Ta2CoB2 [P4/mbm] by PBEsol+DMFT at 600 K with a fixed double counting, paramagnetic => charge gap of the paramagnetic DMFT solution 0.0 eV, m*/m_band (DMFT) 2.37, DMFT-calculated electronic heat capacity coefficient per f.u. 43.0 mJ/(mol K²), maximum instantaneous local moment along a single axis (DMFT) 1.62 μB, largest dynamically screened local magnetic moment along a single axis in the paramagnetic phase (DMFT) 0.92 μB
Co2AlGe [Fm-3m] by r2SCAN+DMFT at 600 K with a fixed double counting, paramagnetic => charge gap of the paramagnetic DMFT solution 0.0 eV, instantaneous local moment from dynamical mean-field theory 1.315 μB, local magnetic moment at long times in dynamical mean-field theory 0.32 μB
TiNiGa [P-62m] by PBEsol+DMFT at 600 K with a fixed double counting, paramagnetic => charge gap of the paramagnetic DMFT solution 0.0 eV, m*/m_band (DMFT) 1.31, DMFT-calculated electronic heat capacity coefficient per f.u. 7.3 mJ/(mol K²), maximum instantaneous local moment along a single axis (DMFT) 1.63 μB, largest dynamically screened local magnetic moment along a single axis in the paramagnetic phase (DMFT) 0.22 μB
Cr4AlGeC2 [P-6m2] by PBEsol+DMFT at 600 K with a fixed double counting, paramagnetic => charge gap of the paramagnetic DMFT solution 0.0 eV, m*/m_band (DMFT) 1.58, DMFT-calculated electronic heat capacity coefficient per f.u. 26.4 mJ/(mol K²), maximum instantaneous local moment along a single axis (DMFT) 2.03 μB, largest dynamically screened local magnetic moment along a single axis in the paramagnetic phase (DMFT) 0.59 μB
Fe3Pd4Cu [P4/mmm], double counting: fixed, kelvin: 600 by r2SCAN+DMFT at 600 K with a fixed double counting, paramagnetic => charge gap of the paramagnetic DMFT solution 0.0 eV, largest dynamically screened local magnetic moment along a single axis in the paramagnetic phase (DMFT) 2.83 μB, maximum instantaneous local moment along a single axis (DMFT) 2.97 μB